First-principles data

| compound | space group | system | method | result |
|---|---|---|---|---|
| AgCu₇O₄ | P2/m | - | WC | formation energy -0.3 eV per atom |
| W₂MoReS₈ | Cm | +2% biaxial strain in the (100) plane | PBE+D3(BJ) | longest distance from Mo to its first shell of neighbours 2.423 Å; strain normal to the (100) plane -0.841 % |
| α-Ga2O3 | R-3c | -2% biaxial strain in the (0001) plane | DFT (PBEsol) | energy relative to the unstrained cell 11.96 meV/atom; mean in-plane stress, positive in tension -9.710 GPa |
| Mo₄S₃Se₄Te | Pm | - | PET-OMAD-S+D3(BJ) (machine-learned potential) | shear modulus (Hill average) 44.67 GPa; Young's modulus (Hill average) 111.7 GPa; Poisson's ratio (Hill average) 0.250 |
| HfPtS4 | C2/m | - | PBE+D3(BJ) | density 6.921 g/cm³; mean distance to the nearest neighbour 2.441 Å; lattice constant a 12.60 Å; lattice constant b 3.571 Å; lattice constant c 5.886 Å; β of the conventional cell 114.6 ° |
| SiPCl | P1 | +1.6% uniaxial strain along [001], other dimensions held | GLLB-SC | hole mass (harmonic mean over directions) 0.528 m_e |
| TiCrNb₂N₄ | P3m1 | at 2.5 GPa | LAK | net magnetic moment 0.3 μB per atom |
| zinc-blende cadmium sulfide | F4̄3m | +2% uniaxial strain along [001] | DFT (PBEsol) | lowest optical phonon at the zone centre (negative if imaginary) 231.2 cm⁻¹ |